When CaRhZn [C2/m, monoclinic] is calculated with HSE, the N(E) within ~0.4 eV of EF is 0.371 states/eV per atom.
When the (110) facet of FeBi2F8 [C2/m, monoclinic] (11.5 Å thick film) is calculated with HSE, the magnetization M is 0.36 μB/atom.
When the (100) facet of WPd3 [I4/mmm, tetragonal] (5.8 Å thick film) is calculated with HSE (remark: doubtful: it includes the strain energy of another functional's geometry), the surface energy σ is 2.25 J/m2.
When a neutral Ru-on-Al antisite defect (Ru_{Al}) (next to 10 Al and 1 Ru) in RuNiAl12 [Amm2, orthorhombic] (42-atom simulation cell) is calculated with GGA-PBEsol, the N(E) within ~0.4 eV of EF is 0.365 states/eV per atom.
We ran r²SCAN on La12InSn3 [P4/mmm, tetragonal] and found that its cell parameter a is 5.054 Å and its unit-cell parameter c is 20.20 Å.
When CaAu5Ge2 [Immm, orthorhombic] is calculated with HSEsol, the calculated E_gap is 0.00 eV.
We ran LDA on the (100) facet of TlSe-type InGaSe2 (4.0 Å thick film) and found that its ionisation energy is 5.35 eV.
We ran GGA-PBEsol on a Zn substitutional on Li (Zn_{Li}) in Li2MnBr4 [Cmmm, orthorhombic] (substitution level 1/8) and found that its total magnetic moment per cell is 19 μB and its largest local magnetic moment (spin contribution) is 4.397 μB.
When the (101) facet of ScMn2Ga4 [I4/mmm, tetragonal] (4.0 Å thick film) is calculated with PBEsol+DMFT, the calculated E_gap is 0.00 eV.
When Mg5In6Al [Immm, orthorhombic] is calculated with r²SCAN, the E_f is -0.08 eV atom⁻¹.
We ran BEEF-vdW on the (11-20) facet of Sc4GaGeC2 [P-6m2, hexagonal] (8.2 Å thick film) (remark: doubtful) and found that its N(E) within ~0.2 eV of EF is 0.387 states/eV per atom.
We ran r²SCAN on a neutral As-site vacancy (V_{As}) (4-fold site) in La2Ir4CuAs3 [P-4m2, tetragonal] (40-atom simulation cell) and found that its average outward movement of the atoms coordinating the defect site is 0.193 Å and its largest host-atom relaxation distance is 0.194 Å.